| Compound | Symmetry | Case | Theory | Remark | Result |
|---|---|---|---|---|---|
| NbAl3 | I4/mmm | D022 structure, in tension along [001], other stresses relaxed | r2SCAN meta-GGA | - | true tensile stress at 1% strain 2.75 GPa; true tensile stress at 2.5% strain 6.65 GPa; true tensile stress at 5% strain 12.6 GPa; true tensile stress at 7.5% strain 17.8 GPa; true tensile stress at 10% strain 22.1 GPa; true tensile stress at 12.5% strain 25.7 GPa |
| Mo | Im-3m | ordered alloy formed by replacing 1 out of every 16 Mo atoms with Re, neutral Mo15Re cell of symmetry Pm-3m, in tension along [100], other stresses relaxed | r2SCAN meta-GGA | - | true tensile stress at 1% strain 4.11 GPa; true tensile stress at 2.5% strain 9.89 GPa; true tensile stress at 5% strain 18.1 GPa; true tensile stress at 7.5% strain 24.2 GPa; true tensile stress at 10% strain 28.6 GPa; true tensile stress at 12.5% strain 30.6 GPa |
| PtAl₂ | Fm-3m | fluorite-type structure, in tension along [221], other stresses relaxed | DFT (PBEsol) | - | true tensile stress at 1% strain 1.26 GPa; true tensile stress at 2.5% strain 3.07 GPa; true tensile stress at 5% strain 6.20 GPa; true tensile stress at 7.5% strain 8.96 GPa; true tensile stress at 10% strain 10.8 GPa |
| P | Cmce | black-phosphorus-type structure, axes a < c < b, in tension along [010], other stresses relaxed | optB88-vdW | past the first instability in r2SCAN+rVV10 | true tensile stress at 7.5% strain 1.94 GPa; true tensile stress at 10% strain 2.14 GPa; true tensile stress at 11.2% strain 2.18 GPa; true tensile stress at 12.5% strain 2.18 GPa; true tensile stress at 15% strain 2.16 GPa; true tensile stress at 17.5% strain 2.09 GPa |
| CoFe | Pm-3m | in tension along [111], other stresses relaxed | DFT (PBEsol) | past the first instability in PBEsol | true tensile stress at 20% strain 29.8 GPa; true tensile stress at 22.5% strain 30.4 GPa; true tensile stress at 25% strain 30.7 GPa; true tensile stress at 27.5% strain 30.7 GPa; true tensile stress at 30% strain 30.6 GPa; true tensile stress at 32.5% strain 30.3 GPa |
| Cu | Fm-3m | ordered alloy formed by replacing 1 out of every 16 Cu atoms with As, neutral Cu15As cell of symmetry Im-3m, in tension along [110], other stresses relaxed | DFT (PBEsol) | - | true tensile stress at 10% strain 4.33 GPa |
| InAs | F-43m | under a constant hydrostatic pressure of 8 GPa, in tension along [100], other stresses relaxed, stress and strain counted from the hydrostatic state | r2SCAN meta-GGA | - | true tensile stress at 1% strain 0.49 GPa; true tensile stress at 2.5% strain 1.28 GPa; true tensile stress at 5% strain 2.77 GPa; true tensile stress at 7.5% strain 4.48 GPa; true tensile stress at 10% strain 6.30 GPa; true tensile stress at 12.5% strain 8.27 GPa |
| InP | F-43m | ordered alloy with Te on 1 of 8 P sites, neutral In8P7Te cell of symmetry F-43m, in tension along [111], other stresses relaxed | RPBE | - | true tensile stress at 1% strain 0.53 GPa; true tensile stress at 2.5% strain 1.48 GPa; true tensile stress at 5% strain 3.06 GPa; true tensile stress at 7.5% strain 4.61 GPa; true tensile stress at 10% strain 5.92 GPa; true tensile stress at 12.5% strain 6.89 GPa |
| TiN | Fm-3m | ordered alloy formed by replacing 1 out of every 8 Ti atoms with Ir, neutral Ti7IrN8 cell of symmetry Fm-3m, in tension along [100], other stresses relaxed | DFT (PBEsol) | - | true tensile stress at 1% strain 3.73 GPa; true tensile stress at 2.5% strain 6.18 GPa; true tensile stress at 5% strain 9.11 GPa; true tensile stress at 7.5% strain 11.5 GPa; true tensile stress at 10% strain 14.7 GPa; true tensile stress at 12.5% strain 18.6 GPa |
| Ag | Fm-3m | in tension along [100], other stresses relaxed | RPBE | past the first instability in r2SCAN | true tensile stress at 12.5% strain 5.68 GPa; true tensile stress at 15% strain 6.69 GPa; true tensile stress at 17.5% strain 7.59 GPa; true tensile stress at 20% strain 8.36 GPa; true tensile stress at 22.5% strain 9.02 GPa; true tensile stress at 25% strain 9.53 GPa |
| IrAl₃ | P6₃/mmc | Na3As-type structure, in tension along [2-1-10], other stresses relaxed | RPBE | - | true tensile stress at 1% strain 0.75 GPa; true tensile stress at 2.5% strain 2.26 GPa |
| SrF2 | Fm-3m | fluorite-type structure, in tension along [110], other stresses relaxed | RPBE | past the first instability in r2SCAN | true tensile stress at 15% strain 6.34 GPa; true tensile stress at 17.5% strain 6.71 GPa; true tensile stress at 20% strain 6.94 GPa; true tensile stress at 22.5% strain 7.03 GPa; true tensile stress at 25% strain 7.00 GPa; true tensile stress at 27.5% strain 6.92 GPa |
| NiAl | Pm-3m | under a constant hydrostatic tension of 2 GPa, in tension along [100], other stresses relaxed, stress and strain counted from the hydrostatic state | RPBE | - | true tensile stress at 30% strain 16.3 GPa; true tensile stress at 32.5% strain 18.9 GPa; true tensile stress at 35% strain 21.5 GPa; true tensile stress at 37.5% strain 23.9 GPa |
| WS₂ | P6₃/mmc | 2H polytype, in tension along [10-10], other stresses relaxed | rev-vdW-DF2 | - | true tensile stress at 1% strain 2.22 GPa; true tensile stress at 2.5% strain 5.32 GPa; true tensile stress at 5% strain 9.92 GPa; true tensile stress at 7.5% strain 13.8 GPa; true tensile stress at 10% strain 17.2 GPa; true tensile stress at 12.5% strain 20.0 GPa |
| Ru | Fm-3m | under a constant hydrostatic tension of 2 GPa, in tension along [111], other stresses relaxed, stress and strain counted from the hydrostatic state | RPBE | past the first instability in r2SCAN | true tensile stress at 20% strain 44.2 GPa; true tensile stress at 22.5% strain 43.3 GPa |
| Mo₂C | Pbcn | ζ-Fe2N-type structure, axes a < c < b, in tension along [100], other stresses relaxed | RPBE | - | true tensile stress at 14% strain 22.3 GPa; true tensile stress at 15% strain 22.2 GPa; true tensile stress at 15.3% strain 21.2 GPa; true tensile stress at 15.6% strain 20.6 GPa; true tensile stress at 16.2% strain 20.3 GPa; true tensile stress at 17.5% strain 20.4 GPa |
| BaZrO₃ | Pm-3m | cubic perovskite structure, in tension along [111], other stresses relaxed | RPBE | past the first instability in r2SCAN | true tensile stress at 7.5% strain 13.7 GPa; true tensile stress at 10% strain 17.6 GPa; true tensile stress at 12.5% strain 21.2 GPa; true tensile stress at 15% strain 24.5 GPa; true tensile stress at 17.5% strain 27.6 GPa; true tensile stress at 20% strain 30.4 GPa |
| CdSe | F-43m | in tension along [100], other stresses relaxed | RPBE | past the first instability in r2SCAN | true tensile stress at 27.5% strain 10.0 GPa; true tensile stress at 30% strain 10.9 GPa; true tensile stress at 32.5% strain 11.8 GPa; true tensile stress at 35% strain 12.5 GPa; true tensile stress at 37.5% strain 13.2 GPa; true tensile stress at 40% strain 13.7 GPa |
| GaN | F-43m | in tension along [110], other stresses relaxed | DFT (PBEsol) | - | true tensile stress at 1% strain 2.72 GPa; true tensile stress at 2.5% strain 6.57 GPa; true tensile stress at 5% strain 12.3 GPa; true tensile stress at 7.5% strain 17.4 GPa; true tensile stress at 10% strain 21.6 GPa; true tensile stress at 12.5% strain 25.1 GPa |
| RhSi | P2₁3 | B20 structure, in tension along [110], other stresses relaxed | RPBE | - | true tensile stress at 1% strain 2.16 GPa; true tensile stress at 2.5% strain 5.15 GPa; true tensile stress at 5% strain 9.37 GPa; true tensile stress at 6.2% strain 11.1 GPa; true tensile stress at 7.5% strain 12.6 GPa; true tensile stress at 8.1% strain 13.3 GPa |
| HfC | Fm-3m | in tension along [110], other stresses relaxed | RPBE | past the first instability in r2SCAN | true tensile stress at 17.5% strain 46.5 GPa; true tensile stress at 20% strain 49.3 GPa; true tensile stress at 22.5% strain 51.3 GPa; true tensile stress at 25% strain 52.3 GPa; true tensile stress at 27.5% strain 52.8 GPa; true tensile stress at 30% strain 52.7 GPa |
| TiSi₂ | Cmcm | C49 structure, axes a < c < b, in tension along [010], other stresses relaxed | RPBE | - | true tensile stress at 15% strain 16.0 GPa; true tensile stress at 17.5% strain 17.6 GPa; true tensile stress at 20% strain 19.0 GPa; true tensile stress at 22.5% strain 20.0 GPa; true tensile stress at 23.6% strain 20.0 GPa; true tensile stress at 25% strain 19.9 GPa |
| Ti2AlN | P63/mmc | MAX-phase structure, in tension along [0001], other stresses relaxed | r2SCAN meta-GGA | - | true tensile stress at 15% strain 28.6 GPa; true tensile stress at 17.5% strain 30.3 GPa; true tensile stress at 20% strain 30.9 GPa; true tensile stress at 22.5% strain 30.6 GPa; true tensile stress at 25% strain 29.7 GPa |
| ZrO₂ | P4₂/nmc | tetragonal structure, in tension along [110], other stresses relaxed | DFT (PBEsol) | past the first instability in r2SCAN | true tensile stress at 5% strain 19.7 GPa; true tensile stress at 7.5% strain 28.5 GPa; true tensile stress at 10% strain 36.2 GPa; true tensile stress at 12.5% strain 43.8 GPa; true tensile stress at 15% strain 50.6 GPa; true tensile stress at 17.5% strain 56.3 GPa |
| GaSb | F-43m | under a constant hydrostatic tension of 2 GPa, in tension along [100], other stresses relaxed, stress and strain counted from the hydrostatic state | RPBE | - | true tensile stress at 1% strain 0.49 GPa; true tensile stress at 2.5% strain 1.22 GPa; true tensile stress at 5% strain 2.41 GPa; true tensile stress at 7.5% strain 3.52 GPa; true tensile stress at 10% strain 4.57 GPa; true tensile stress at 12.5% strain 5.50 GPa |
| VSi₂ | P6₂22 | C40 structure, in tension along [0001], other stresses relaxed | r2SCAN meta-GGA | run without spin, though a magnetic state lies lower at the highest stress | true tensile stress at 15% strain 36.0 GPa; true tensile stress at 17.5% strain 37.5 GPa; true tensile stress at 20% strain 37.8 GPa; true tensile stress at 22.5% strain 37.4 GPa; true tensile stress at 25% strain 36.3 GPa |
| Ni₃Si | Pm-3m | L12 structure, in tension along [110], other stresses relaxed | r2SCAN meta-GGA | - | true tensile stress at 1% strain 3.06 GPa; true tensile stress at 2.5% strain 6.98 GPa |